First-principles data

one Rh atom on free-standing monolayer 1H-MoS2 with a 21.8° tilt boundary of pentagons and heptagons, with Mo-Mo bonds
functional: HSE06+rVV10 on r²SCAN+rVV10 geometries
remark: the same calculation in r2SCAN+rVV10 missed its lab check
E_bind at the most favourable binding site, free-atom reference, positive when bound: 4.93 eV
relative energy of the permeation transition state (reference: isolated atom): -3.67 eV
energy of the lowest-energy site referenced to the adatom on the pristine sheet: -2.29 eV
transition-state energy for passing through the sheet, relative to an adatom on the pristine sheet: -1.03 eV

isolated magnesium atom on a free-standing hexagonal BN monolayer with a single boron vacancy
functional: r²SCAN+rVV10
remark: this method missed its lab check
E_bind at the most favourable binding site, free-atom reference, positive when bound: 6.13 eV
relative energy of the permeation transition state (reference: isolated atom): -4.87 eV
energy at the most stable site relative to bulk Mg: -4.32 eV
transition-state energy for passing through the sheet, relative to bulk Mg: -3.05 eV
energy of the lowest-energy site referenced to the adatom on the pristine sheet: -5.99 eV
transition-state energy for passing through the sheet, relative to an adatom on the pristine sheet: -4.73 eV

one Mo atom on free-standing pristine monolayer 1H-WSe2, at 4% biaxial tension
functional: rev-vdW-DF2 on r²SCAN+rVV10 geometries
remark: the same calculation in r2SCAN+rVV10 missed its lab check
E_bind at the most favourable binding site, free-atom reference, positive when bound: 3.87 eV

one W atom on free-standing monolayer 1H-WSe2 with two neighbouring empty Se columns
functional: r²SCAN+rVV10
remark: this method missed its lab check
E_bind at the most favourable binding site, free-atom reference, positive when bound: 6.23 eV
relative energy of the permeation transition state (reference: isolated atom): -5.10 eV
energy at the most stable site relative to bulk W: 2.13 eV
transition-state energy for passing through the sheet, relative to bulk W: 3.26 eV
energy of the lowest-energy site referenced to the adatom on the pristine sheet: -5.05 eV
transition-state energy for passing through the sheet, relative to an adatom on the pristine sheet: -3.92 eV

single Ti atom on freestanding 1T-TiS2 monolayer with two S vacancies at nearest sites on opposite faces
functional: rev-vdW-DF2 on r²SCAN+rVV10 geometries
remark: the same calculation in r2SCAN+rVV10 missed its lab check; includes a lasting relaxation of the sheet; the empty opening is metastable
E_bind at the most favourable binding site, free-atom reference, positive when bound: 5.68 eV
relative energy of the permeation transition state (reference: isolated atom): -4.72 eV
energy of the lowest-energy site referenced to the adatom on the pristine sheet: 0.25 eV
transition-state energy for passing through the sheet, relative to an adatom on the pristine sheet: 1.21 eV

1T-PtSe2 monolayer, free-standing, with one top-side Se point vacancy and one Ga atom
functional: HSE06+rVV10 on r²SCAN+rVV10 geometries
remark: the same calculation in r2SCAN+rVV10 missed its lab check; may not be converged
E_bind at the most favourable binding site, free-atom reference, positive when bound: 3.92 eV
relative energy of the permeation transition state (reference: isolated atom): -1.92 eV
energy of the lowest-energy site referenced to the adatom on the pristine sheet: -2.20 eV
transition-state energy for passing through the sheet, relative to an adatom on the pristine sheet: -0.20 eV

Mn adatom on porous free-standing graphene lacking one six-atom ring, the 6 dangling-bond edge atoms each capped by one H
functional: r²SCAN+rVV10
remark: this method missed its lab check
E_bind at the most favourable binding site, free-atom reference, positive when bound: 0.77 eV
relative energy of the permeation transition state (reference: isolated atom): 0.79 eV
energy at the most stable site relative to bulk Mn: 2.68 eV
transition-state energy for passing through the sheet, relative to bulk Mn: 4.25 eV
energy of the lowest-energy site referenced to the adatom on the pristine sheet: -0.36 eV
transition-state energy for passing through the sheet, relative to an adatom on the pristine sheet: 1.20 eV

one Pb atom on free-standing pristine monolayer InSe
functional: HSE06+rVV10 on r²SCAN+rVV10 geometries
remark: the same calculation in r2SCAN+rVV10 missed its lab check
E_bind at the most favourable binding site, free-atom reference, positive when bound: 1.25 eV
relative energy of the permeation transition state (reference: isolated atom): 0.25 eV

Cs adatom on freestanding O-doped divacancy graphene with 4 O atoms substituted at the vacancy edge
functional: RPBE on r²SCAN+rVV10 geometries
remark: the same calculation in r2SCAN+rVV10 missed its lab check
E_bind at the most favourable binding site, free-atom reference, positive when bound: 1.25 eV
relative energy of the permeation transition state (reference: isolated atom): 4.46 eV
energy of the lowest-energy site referenced to the adatom on the pristine sheet: -0.16 eV
transition-state energy for passing through the sheet, relative to an adatom on the pristine sheet: 5.56 eV

single Pd atom on freestanding 1T-TiS2 monolayer with two S vacancies at nearest sites on opposite faces
functional: RPBE on r²SCAN+rVV10 geometries
remark: the same calculation in r2SCAN+rVV10 missed its lab check; includes a lasting relaxation of the sheet; the empty opening is metastable
E_bind at the most favourable binding site, free-atom reference, positive when bound: 2.85 eV
relative energy of the permeation transition state (reference: isolated atom): -2.30 eV
energy of the lowest-energy site referenced to the adatom on the pristine sheet: -0.34 eV
transition-state energy for passing through the sheet, relative to an adatom on the pristine sheet: 0.21 eV

1T-PtS2 monolayer, free-standing, with one top-side S point vacancy and one Pd atom
functional: HSE06+rVV10 on r²SCAN+rVV10 geometries
remark: the same calculation in r2SCAN+rVV10 missed its lab check
E_bind at the most favourable binding site, free-atom reference, positive when bound: 4.26 eV
relative energy of the permeation transition state (reference: isolated atom): -0.30 eV
energy of the lowest-energy site referenced to the adatom on the pristine sheet: -2.14 eV
transition-state energy for passing through the sheet, relative to an adatom on the pristine sheet: 1.83 eV

one Cr atom on free-standing pristine monolayer 1H-WSe2
functional: r²SCAN+rVV10
remark: this method missed its lab check
E_bind at the most favourable binding site, free-atom reference, positive when bound: 0.89 eV
relative energy of the permeation transition state (reference: isolated atom): 1.59 eV
energy at the most stable site relative to bulk Cr: 2.86 eV
transition-state energy for passing through the sheet, relative to bulk Cr: 5.34 eV

one Sn atom on substrate-free monolayer 1H-MoSe2 with a Mo-centred vacancy including three of its first-shell Se atoms (cut from the top face)
functional: r²SCAN+rVV10
remark: this method missed its lab check
E_bind at the most favourable binding site, free-atom reference, positive when bound: 3.28 eV
energy at the most stable site relative to bulk Sn: 0.11 eV
energy of the lowest-energy site referenced to the adatom on the pristine sheet: -2.16 eV

one Pt atom on free-standing graphene with a divacancy whose 4 rim atoms are replaced by N and O in turn
functional: r²SCAN+rVV10
remark: this method missed its lab check
E_bind at the most favourable binding site, free-atom reference, positive when bound: 3.31 eV
relative energy of the permeation transition state (reference: isolated atom): -2.05 eV
energy at the most stable site relative to bulk Pt: 2.80 eV
transition-state energy for passing through the sheet, relative to bulk Pt: 4.06 eV
energy of the lowest-energy site referenced to the adatom on the pristine sheet: -1.56 eV
transition-state energy for passing through the sheet, relative to an adatom on the pristine sheet: -0.30 eV

one Na atom on free-standing pristine monolayer 1H-MoSe2
functional: RPBE on r²SCAN+rVV10 geometries
remark: the same calculation in r2SCAN+rVV10 missed its lab check
E_bind at the most favourable binding site, free-atom reference, positive when bound: 0.55 eV
relative energy of the permeation transition state (reference: isolated atom): 5.20 eV

single Li atom on freestanding pristine monolayer 1H-NbS2
functional: r²SCAN+rVV10 on rev-vdW-DF2 geometries
remark: this method missed its lab check; noisy, as this method makes the sheet falsely magnetic
E_bind at the most favourable binding site, free-atom reference, positive when bound: 3.67 eV
relative energy of the permeation transition state (reference: isolated atom): 0.98 eV

one ruthenium atom on an unsupported InSe monolayer with one selenium vacancy on the upper side
functional: rev-vdW-DF2 on r²SCAN+rVV10 geometries
remark: the same calculation in r2SCAN+rVV10 missed its lab check
E_bind at the most favourable binding site, free-atom reference, positive when bound: 6.49 eV
relative energy of the permeation transition state (reference: isolated atom): -2.21 eV
energy of the lowest-energy site referenced to the adatom on the pristine sheet: -4.74 eV
transition-state energy for passing through the sheet, relative to an adatom on the pristine sheet: -0.46 eV

Mg adatom on free-standing graphene with a tetravacancy (one C and its three nearest neighbours removed)
functional: HSE06+rVV10 on r²SCAN+rVV10 geometries
remark: the same calculation in r2SCAN+rVV10 missed its lab check
E_bind at the most favourable binding site, free-atom reference, positive when bound: 1.40 eV
relative energy of the permeation transition state (reference: isolated atom): -1.39 eV
energy of the lowest-energy site referenced to the adatom on the pristine sheet: -1.23 eV
transition-state energy for passing through the sheet, relative to an adatom on the pristine sheet: -1.21 eV

individual Pd atom on a free-standing 1H-MoTe2 membrane with a single-atom Mo vacancy
functional: rev-vdW-DF2 on r²SCAN+rVV10 geometries
remark: the same calculation in r2SCAN+rVV10 missed its lab check
E_bind at the most favourable binding site, free-atom reference, positive when bound: 5.67 eV
relative energy of the permeation transition state (reference: isolated atom): -3.16 eV
energy of the lowest-energy site referenced to the adatom on the pristine sheet: -3.14 eV
transition-state energy for passing through the sheet, relative to an adatom on the pristine sheet: -0.63 eV

one Pd atom on free-standing graphene with a single C vacancy, at 2% biaxial tension
functional: HSE06+rVV10 on r²SCAN+rVV10 geometries
remark: the same calculation in r2SCAN+rVV10 missed its lab check
E_bind at the most favourable binding site, free-atom reference, positive when bound: 5.78 eV
relative energy of the permeation transition state (reference: isolated atom): -3.12 eV
energy of the lowest-energy site referenced to the adatom on the pristine sheet: -4.47 eV
transition-state energy for passing through the sheet, relative to an adatom on the pristine sheet: -1.81 eV

Cu in Fm-3m, cubic, interstitial O paired with Cl substituting for Cu, 108-site supercell
functional: RPBE on rescaled r²SCAN geometries
remark: not checked against measurements
binding energy E_b in the most energetically favorable arrangement identified (positive values indicate attraction): 0.444 eV

Sc adatom on a free-standing 1H-NbS2 monolayer with a V_S2 column vacancy (top and bottom S of the same column missing)
functional: rev-vdW-DF2
remark: the same calculation in r2SCAN+rVV10 missed its lab check; a lower state that displaces an atom of the sheet isn't counted; a site away from the opening is lower
E_bind at the most favourable binding site, free-atom reference, positive when bound: 6.11 eV
energy at the most stable site relative to bulk Sc: -1.99 eV
energy of the lowest-energy site referenced to the adatom on the pristine sheet: 0.78 eV

single Ni atom on freestanding graphene containing a V6 pore (one missing hexagon)
functional: RPBE on r²SCAN+rVV10 geometries
remark: the same calculation in r2SCAN+rVV10 missed its lab check
E_bind at the most favourable binding site, free-atom reference, positive when bound: 6.22 eV
energy of the lowest-energy site referenced to the adatom on the pristine sheet: -5.47 eV

one zinc atom on an unsupported 1H-MoSe2 monolayer with two neighbouring columns of selenium removed
functional: rev-vdW-DF2 on r²SCAN+rVV10 geometries
remark: the same calculation in r2SCAN+rVV10 missed its lab check
E_bind at the most favourable binding site, free-atom reference, positive when bound: 1.31 eV
relative energy of the permeation transition state (reference: isolated atom): -0.74 eV
energy of the lowest-energy site referenced to the adatom on the pristine sheet: -1.16 eV
transition-state energy for passing through the sheet, relative to an adatom on the pristine sheet: -0.59 eV

Cs adatom on a free-standing 1H-WS2 monolayer with a V_S2 column vacancy (top and bottom S of the same column missing)
functional: rev-vdW-DF2 on r²SCAN+rVV10 geometries
remark: the same calculation in r2SCAN+rVV10 missed its lab check
E_bind at the most favourable binding site, free-atom reference, positive when bound: 2.58 eV
relative energy of the permeation transition state (reference: isolated atom): 7.83 eV
energy of the lowest-energy site referenced to the adatom on the pristine sheet: -1.20 eV
transition-state energy for passing through the sheet, relative to an adatom on the pristine sheet: 9.22 eV

single Co adatom on free-standing pristine monolayer h-BN under 4% biaxial tensile strain
functional: r²SCAN+rVV10
remark: this method missed its lab check
E_bind at the most favourable binding site, free-atom reference, positive when bound: 0.91 eV
relative energy of the permeation transition state (reference: isolated atom): 2.91 eV
energy at the most stable site relative to bulk Co: 3.98 eV
transition-state energy for passing through the sheet, relative to bulk Co: 7.81 eV

one Sn atom on free-standing monolayer h-BN with a six-atom hole (one ring) whose 6 rim atoms each carry one H
functional: r²SCAN+rVV10
remark: this method missed its lab check
E_bind at the most favourable binding site, free-atom reference, positive when bound: 0.69 eV
relative energy of the permeation transition state (reference: isolated atom): 0.42 eV
energy at the most stable site relative to bulk Sn: 2.70 eV
transition-state energy for passing through the sheet, relative to bulk Sn: 3.81 eV
energy of the lowest-energy site referenced to the adatom on the pristine sheet: -0.13 eV
transition-state energy for passing through the sheet, relative to an adatom on the pristine sheet: 0.97 eV

one Au atom on free-standing graphene with a six-atom hole (one ring) whose 6 rim atoms are replaced by N
functional: rev-vdW-DF2 on r²SCAN+rVV10 geometries
remark: the same calculation in r2SCAN+rVV10 missed its lab check
E_bind at the most favourable binding site, free-atom reference, positive when bound: 2.30 eV
energy of the lowest-energy site referenced to the adatom on the pristine sheet: -1.93 eV

individual Ca atom on a free-standing 1H-TaS2 membrane with a single-atom Ta vacancy
functional: r²SCAN+rVV10 on rev-vdW-DF2 geometries
remark: this method missed its lab check; noisy, as this method makes the sheet falsely magnetic
E_bind at the most favourable binding site, free-atom reference, positive when bound: 6.54 eV
relative energy of the permeation transition state (reference: isolated atom): -5.40 eV
energy of the lowest-energy site referenced to the adatom on the pristine sheet: -1.55 eV
transition-state energy for passing through the sheet, relative to an adatom on the pristine sheet: -0.41 eV

single Mo atom on freestanding pristine monolayer HfSe2 in the 1T phase
functional: HSE06+rVV10 on r²SCAN+rVV10 geometries
remark: the same calculation in r2SCAN+rVV10 missed its lab check; may not be converged
E_bind at the most favourable binding site, free-atom reference, positive when bound: 2.75 eV
relative energy of the permeation transition state (reference: isolated atom): -0.62 eV

isolated Mo atom on suspended pristine single-layer h-BN
functional: RPBE on r²SCAN+rVV10 geometries
remark: the same calculation in r2SCAN+rVV10 missed its lab check
E_bind at the most favourable binding site, free-atom reference, positive when bound: -0.13 eV
relative energy of the permeation transition state (reference: isolated atom): 5.06 eV

single Ti atom on freestanding pristine monolayer ZrS2 in the 1T phase
functional: RPBE on r²SCAN+rVV10 geometries
remark: the same calculation in r2SCAN+rVV10 missed its lab check; may not be converged
E_bind at the most favourable binding site, free-atom reference, positive when bound: 4.59 eV
relative energy of the permeation transition state (reference: isolated atom): -2.11 eV